Simulation summary

According to r²SCAN, Na3OCl in Pm-3m has a B/G ratio of 1.45, a compressional wave velocity of 5.65 km s⁻¹, a sound velocity vT (shear mode) of 3.38 km s⁻¹, an average sound velocity of 3.74 km s⁻¹, a Debye temperature of 427 K and a minimum lattice thermal conductivity of 1.0 W/m·K.
According to r²SCAN, Tm4Mn4Sn7 in I4/mmm has a G of 47.7 GPa, a Young modulus of 117 GPa, a ν of 0.22, a crystal density of 8.63 g cm⁻³, an inverse volume compressibility of 70.6 GPa and an AU of 0.06.